Simulation summary

With HSE06, we obtain for magnesium orthotellurate (space group Ia-3) a computed energy gap of 4.14 eV.

With r2SCAN, we obtain for Li2AuSn2 (space group I41/amd) a formation enthalpy of -0.47 eV per atom.

Calculations on the (21-31) surface of K2Sr6Cd7Ge39 (space group R3) with r²SCAN+rVV10 (remark: perhaps lowered by a distortion) yield a surface energy σ of 0.81 J/m2.

With r2SCAN, we obtain for the ThRu4Sb2As10 (100) surface (space group C2/m) a surface energy σ of 1.07 J/m2.